Calculations on the elementary step Ti(CH₃)Cl₃* + * → Ti(CH₃)Cl₂* + Cl* on C54-TiSi₂(111) with Si termination with harmonic transition-state theory on RPBE//rev-vdW-DF2 yield a log10 of the forward rate constant in s⁻¹ (200 °C) of 3.6, a log10 of the forward rate constant in s⁻¹ (300 °C) of 5.2, a log10 of the forward rate constant in s⁻¹ (400 °C) of 6.4 and a log10 of the reaction probability per collision from the gas (300 °C) of -14.1.
With harmonic transition-state theory on RPBE//rev-vdW-DF2, we obtain for the reaction Mo((CH3)3CN)2* → Mo(CH3C(CH2)(CH3)N)((CH3)3CN)* + H* on Mo(111) a log10 of the forward rate constant in s⁻¹ (200 °C) of 5.7, a log10 of the forward rate constant in s⁻¹ (300 °C) of 7.0, a log10 of the forward rate constant in s⁻¹ (400 °C) of 7.9 and a log10 of the backward rate constant in s⁻¹ (300 °C, per site at unit coverages) of 5.0.
Calculations on c-[C(CHCH₃)CHCHCHCH]* + O* → c-[C(CHCH₂)CHCHCHCH]* + OH* on Rh(111) with harmonic transition-state theory on r2SCAN+rVV10//rev-vdW-DF2 (remark: the same calculation in rev-vdW-DF2 missed its lab check on barriers; the slab's lower magnetic state isn't used) yield a log10 of the forward rate constant in s⁻¹ (200 °C, per site at unit coverages) of -0.2, a log10 of the forward rate constant in s⁻¹ (300 °C, per site at unit coverages) of 2.0, a log10 of the forward rate constant in s⁻¹ (400 °C, per site at unit coverages) of 3.6 and a log10 of the backward rate constant in s⁻¹ (300 °C, per site at unit coverages) of 2.3.
Calculations on CH₃C(CH₂)(CH₃)N_ads → CH₃C(CH₂)CH₃_ads + N_ads on silicon-terminated Mo₅Si₃(110) with harmonic transition-state theory on rev-vdW-DF2 (remark: this method missed its lab check on barriers) yield a log10 of the forward rate constant in s⁻¹ (200 °C) of 3.7, a log10 of the forward rate constant in s⁻¹ (300 °C) of 5.5, a log10 of the forward rate constant in s⁻¹ (400 °C) of 6.8 and a log10 of the backward rate constant in s⁻¹ (300 °C, per site at unit coverages) of 2.6.